DFT (PBE) run on ordered W0.5Mo0.5Al5 (space group P312) finished: N(E) within ~0.4 eV of EF = 0.189 states/eV per atom
vdW-DF run on VAsCl (space group Amm2), biaxial ε∥ = -3%, (100) plane finished: N(E) within ~0.4 eV of EF = 0.580 states/eV per atom, spin polarisation near the Fermi level = 6.99 %
DFT (PBEsol) run on NbWTi2O8 (space group Cm) finished: N(E) within ~0.4 eV of EF = 0.169 states/eV per atom
r2SCAN+rVV10 run on Zn2Cd3Sn3O8 (space group P4mm) finished: N(E) within ~0.4 eV of EF = 0.172 states/eV per atom
LAK run on Ti2HfVSi8 (space group C222) finished: N(E) within ~0.4 eV of EF = 0.269 states/eV per atom
DFT (PBEsol) run on ZrNbMoN3 (space group P2_1/m), uniaxial [001] strain of +1% finished: N(E) within ~0.4 eV of EF = 0.222 states/eV per atom, E(ε) − E(0) = 1.457 meV per atom, uniaxial tensile stress (negative in compression) = 4.656 GPa
DFT (PBE) run on Ga (space group Cmce) finished: N(E) within ~0.4 eV of EF = 0.217 states/eV per atom
DFT-LDA run on Ti6CN5 (space group P2/m), [010]–[100] shear strain: +2.25% finished: N(E) within ~0.4 eV of EF = 0.375 states/eV per atom
DFT (PBE) run on WSn3S8 (space group R-3m), biaxial ε∥ = -0.8%, (0001) plane finished: N(E) within ~0.4 eV of EF = 0.393 states/eV per atom
DFT (PBE) run on Hf2ZrNbO8 (space group Pmm2), biaxial ε∥ = +1.2%, (010) plane (remark: doubtful) finished: N(E) within ~0.4 eV of EF = 0.262 states/eV per atom
rev-vdW-DF2 run on MoTeO6 (space group Pmn2_1) (remark: doubtful) finished: N(E) within ~0.4 eV of EF = 0.170 states/eV per atom
revPBE run on La11Ni4In9 (space group Cmmm) finished: N(E) within ~0.4 eV of EF = 0.729 states/eV per atom
PBE+D3(BJ) run on CuB2I8 (space group P-3m1) finished: N(E) within ~0.4 eV of EF = 0.451 states/eV per atom
DFT (PBEsol) run on HfW2Mo3N6 (space group P-3m1), at 2 GPa finished: N(E) within ~0.4 eV of EF = 0.389 states/eV per atom
rSCAN run on In5Bi3 (space group I4/mcm), at 4 GPa finished: N(E) within ~0.4 eV of EF = 0.430 states/eV per atom
DFT (PBE) run on L10 PtNi (space group P4/mmm) finished: N(E) within ~0.4 eV of EF = 1.706 states/eV per atom